KNaTaNbO₆ (space group R3, no. 146), SL with (m, n) = (1, 1) | RPBE (remark: doubtful: it includes the strain energy of another functional's geometry) | formation energy: -2.43 eV per atom
MnFePtNi (space group P4mm) | DFT-PBEsol | formation energy: -0.07 eV per atom
Ge2P2Te, sheet | PET-OMAD-S (machine-learned potential) (remark: doubtful: it includes the strain energy of another functional's geometry) | formation energy: 0.17 eV per atom
LaLuY₂O₆ (space group P3m1, no. 156), SL with (m, n) = (1, 1) | DFT-PBE | formation energy: -3.50 eV per atom
SnGeS₃Se (space group P3m1, no. 156), SL with (m, n) = (1, 1) | DFT (LDA) (remark: doubtful: it includes the strain energy of another functional's geometry) | formation energy: -0.33 eV per atom
L12 Ni₃Pt (space group Pm3̄m, no. 221) | PET-OMat-S (machine-learned potential) | formation energy: -0.07 eV per atom
Mn₃InC (space group Pm3̄m, no. 221) | PET-OMat-S (machine-learned potential) | formation energy: -0.05 eV per atom
Mn₂NiCuBiSb (space group P4̄m2, no. 115), SL with (m, n) = (2, 2) | SevenNet-0 (machine-learned potential) | formation energy: 0.04 eV per atom
Cd₄Zn₂Se₃S₃ (space group Pc, no. 7), SL with (m, n) = (2, 2) | PET-OMAD-S (machine-learned potential) | formation energy: -0.62 eV per atom
MgSiS₃, 2D form | DFT (LDA) (remark: doubtful: it includes the strain energy of another functional's geometry) | formation energy: -0.72 eV per atom
Mg₃Sb₂As₂P₂ (space group Cmm2, no. 35), SL with (m, n) = (1, 1) | DFT-PBEsol | formation energy: -0.09 eV per atom
Hg₂SSe (space group P3m1, no. 156) | DFT-PBE (remark: doubtful: it includes the strain energy of another functional's geometry) | formation energy: -0.15 eV per atom
RbYF₄ (space group R3̄m, no. 166) | revTPSS (remark: doubtful: it includes the strain energy of another functional's geometry) | formation energy: -3.67 eV per atom
YInAlN₃ (space group P3m1, no. 156) | SevenNet-0 (machine-learned potential) | formation energy: -0.75 eV per atom
Zn₂STe (space group P3m1, no. 156) | PET-OMat-S (machine-learned potential) | formation energy: -0.57 eV per atom
CdHgSeTe (space group Pmm2, no. 25) | DFT-PBEsol | formation energy: -0.30 eV per atom